Simulation summary

[r²SCAN] ordered MgRh2Sn0.5Ge0.5 (P4/mmm, tetragonal), neutral C at an interstitial site (C_i), cell size N_atoms = 32: N(E) within ~0.4 eV of E_F = 0.470 states/eV per atom
[r2SCAN+rVV10] CaIrMg4 (Pmma, orthorhombic), Co incorporated on the Ir sublattice (Co_Ir), 1 out of 4: N(E) within ~0.4 eV of E_F = 0.526 states/eV per atom
[PBEsol] ordered HgSn0.5Si0.5As2 (Fmm2, orthorhombic): N(E) within ~0.4 eV of E_F = 0.197 states/eV per atom
[r2SCAN+D3(BJ)] MgTiZr2 (P4/mmm, tetragonal), neutral Ti interstitial (Ti_i), cell size N_atoms = 36: N(E) within ~0.4 eV of E_F = 0.853 states/eV per atom